DFT results

V₅Pd in C2/m, (100)-oriented surface, 13.3 Å film by HSE06 => work function 4.0 eV
ScBiO₃ in Pnma, (100)-oriented surface, 11.7 Å film by LDA => E_vac − E_CBM 3.7 eV
Cs2CdNiF6 in Fm-3m by AM05 (remark: not the ground state; doubtful: it includes the strain energy of another functional's geometry) => ΔE_f -2.2 eV/atom
NaZr₂AsTe₂ in R3̄m, (112̄0)-oriented surface, 7.9 Å film by r2SCAN+SOC => work function 4.1 eV
Ba2ZrTiO6 in Fm-3m, neutral F interstitial, 30-atom cell, from the pure elements by PBEsol => defect formation enthalpy ΔH_f 0.5 eV
Sc₃CoCu₂ in Cmmm, (010)-oriented surface, 20.2 Å film by HSE06 => density of states within about 0.2 eV of the Fermi energy 0.521 states/eV per atom, spin polarization around the Fermi energy -1.23 %, largest local spin magnetic moment μ_spin 1.562 μB
MgZr3Pt2PdAl2 in Amm2 by r2SCAN+SOC (remark: doubtful: it includes the strain energy of another functional's geometry) => ΔE_f -0.9 eV/atom
FeCo3Pt2Ni6 in Immm by r2SCAN+rVV10 => net magnetic moment μ 1.2 μB per atom
Ta₂TiC₃ in Pmmm, neutral Ta_Ti, 48-atom cell, from the pure elements by vdW-DF3-opt1 (remark: doubtful: it includes the strain energy of another functional's geometry) => defect formation enthalpy ΔH_f 0.8 eV
Ga₂SeS, neutral Se_Ga (next to 1 Ga, 1 S and 2 Se) in a sheet, 32-atom cell by r2SCAN => total spin moment per cell 1 μB, largest local spin magnetic moment μ_spin 0.386 μB
TiRu₃Al₂ in P3̄m1 by PET-OMat-S (machine-learned potential) => polycrystalline shear modulus in the Voigt-Reuss-Hill approximation 91.22 GPa, VRH Young's modulus 237.3 GPa, C11 321.2 GPa, C12 137.2 GPa, C13 135.5 GPa, C33 328.3 GPa
Hf₃GeO₈ in P2 by r2SCAN => median optical transition energy 9.873 eV, energy of mixing ΔE_mix (reference states: GeO₂ and HfO₂, both in space group Pbcn) 30.15 meV per atom